According to GGA-PBEsol, CoNiSi₄ (#123) has a density of states within about 0.2 eV of the Fermi level of 0.178 states/eV per atom.

According to MACE-MPA-0 (machine-learned potential), a (112̄0)-oriented h-tungstic oxide surface (#191) (film 5.0 angstroms in thickness) has a surface energy of 1.5 J/m2.